DFT results

HSE06 run on Sc17RuMo2SbO36 (space group P1) finished: calculated energy gap = 2.4 eV
optB86b-vdW run on Cs2La2AsS2 (space group R-3m) finished: depth of the highest occupied state below the vacuum level in an isolated layer = 2.51 eV, work function difference ΔΦ between the two faces of a free-standing layer = 0.00 eV, calculated band gap shift of the free-standing single layer relative to the bulk = 0.00 eV, net magnetic moment per unit area of a freestanding monolayer = 0 μB per nm², energy of exfoliation = 20.4 meV/Å^2
r²SCAN run on Ti₃ReAl₂ (space group P-3m1) (remark: the magnetic order is undecided) finished: total magnetic moment per atom = 0.0 Bohr magnetons per atom
r²SCAN run on Mo2OS3 (space group R3m) finished: formation energy per atom = -1.2 eV/atom
r²SCAN run on Ti₁₀Hg₂PbB₁₆ (space group P3m1) finished: area-averaged γ of the equilibrium crystal shape (ECS) = 1.21 J/m^2, dominant facet family's share of the equilibrium crystal shape (ECS) area = 71 %, Wulff shape flatness = 5.2, elongation of the equilibrium crystal shape = 1
r²SCAN+D4 run on V₂O₅ (space group P4/n) finished: bulk modulus B0 = 36 GPa; vs measured: V2O5 (Pmmn): bulk modulus = 50 GPa
r²SCAN run on PbHf₂O₆ (space group Pbcn) finished: EST (electron) = 0.51 eV, self-trapped electron level depth = 1.47 eV, self-trapping energy EST of an electron polaron on a metal or metalloid atom = 0.51 eV
r²SCAN run on (100) Pt₇Ge surface (space group I-42m) finished: surface energy = 1.6 J/m^2